{"compound": "reaction Ti(N(CH3)2)2CpN* + H* → Ti(N(CH3)2)CpN* + HN(CH3)2* on N/Ti-terminated TiN(100)", "method": "rev-vdW-DF2", "remark": "this method puts whole depositions too far uphill", "reaction energy (each species adsorbed separately) [eV]": -1.18}
{"compound": "TaN", "space_group": "P-6m2", "system": "WC structure, uniaxial tensile stress along [0001] superimposed on a constant 2 GPa hydrostatic tension, stress and strain measured from the hydrostatically prestressed state", "method": "r2SCAN meta-GGA", "strain enthalpy (at 15% tensile strain) [meV/atom]": 476.6}
{"compound": "amorphous In-Ga-Zn-O (In:Ga:Zn = 1:1:2)", "system": "H atom (neighbours Zn at 1.69 Å (which has 3 O), Zn at 1.74 Å (4 O), In at 2.42 Å (4 O); nearest O at 2.71 and 2.74 Å) at an O vacancy holding one H (charge 0; as H on metal; the missing O was bonded to 1 In and 3 Zn; nearest metals Zn at 1.7 Å, In at 1.9 Å, Zn at 2.1 Å, Zn at 2.6 Å and Zn at 3.5 Å)", "method": "r2SCAN meta-GGA", "remark": "not checked against measurements; a learned potential made the glass; it may ionize in a larger cell; this form is never the stable one in HSE06", "isotropic ¹H hyperfine coupling [MHz]": 114, "principal ¹H hyperfine value (smallest in size) [MHz]": 110, "principal ¹H hyperfine value (middle in size) [MHz]": 112, "principal ¹H hyperfine value (largest in size) [MHz]": 121}
{"compound": "CH₃OH* dissociation to CH₂OH* and H* on the Mo(110) surface at a Cp precoverage of 2.3 nm⁻²", "system": "simulation cell of 1.75 nm² in the surface plane", "method": "optB88-vdW//rev-vdW-DF2", "remark": "not checked against measurements", "reaction energy (each species adsorbed separately) [eV]": -0.41}
{"compound": "amorphous In-Ga-Zn-O (In:Ga:Zn = 2:3:1)", "system": "O atom (bonded to 1 In, 1 Ga and 1 Zn; 2.76 Å from the defect) at an O vacancy holding two H (charge 0; as two H on metals; the missing O was bonded to 1 In and 2 Ga; nearest metals Ga at 1.8 Å, In at 2.1 Å, Ga at 2.5 Å, Zn at 3.3 Å and Ga at 3.4 Å)", "method": "r2SCAN meta-GGA", "remark": "not checked against measurements; a learned potential made the glass; with the core hole its sign may differ", "initial-state O 1s binding-energy shift (relative to its element's mean in the defect-free film) [eV]": -0.39, "initial-state O 1s binding-energy shift (relative to the same atom without the defect) [eV]": -0.12}
{"compound": "SiHCl₃ + CH₃CH(CH₃)OH → SiCl₃OCH(CH₃)₂ + H₂ protolysis transition state in the gas phase", "system": "S = 0 pathway", "method": "ωB97X-D3(BJ)", "magnitude of the imaginary frequency [cm-1]": 1368, "Si-H distance (additional bond between the two reactants) [Å]": 1.87, "Si-H Mayer bond order (additional bond between the two reactants)": 0.19, "total Hirshfeld charge on the first reactant's atoms [e]": -0.18}
{"compound": "a Si dangling bond (backed by two N and one O) near the interface of Si4O5N2 on Si(001)", "system": "1.9 Å into the amorphous Si4O5N2 from interface 1, total charge 0, reaction: Si• + NH3 → Si-NH2 + H", "method": "LC-ωPBE", "remark": "one path at one site in one model; the bonds that change differ from those named; the released atom ends up bonded, not free; not checked against measurements", "energy of the transition state relative to the neutral dangling bond alone and NH3 in the gas [eV]": 0.59, "energy of the final state relative to the neutral dangling bond alone and NH3 in the gas [eV]": -0.97}
{"compound": "molecule of O₂ occupying an interstice in an amorphous oxide of In and Zn in the atomic ratio 1:3", "system": "at a site beside a void where it rests at charge 0 as a triplet O2 molecule, with O bonded to Zn at 2.36 Å, and O bonded to Zn at 2.31 Å, Fermi level at the conduction band minimum, against O2 gas", "method": "HSE06 hybrid DFT", "remark": "a learned potential made the glass; not checked against measurements, and a related check on crystals missed; without dispersion; one site in one model", "formation energy (charge -1) [eV]": 1.49, "formation energy (charge -2) [eV]": 0.93}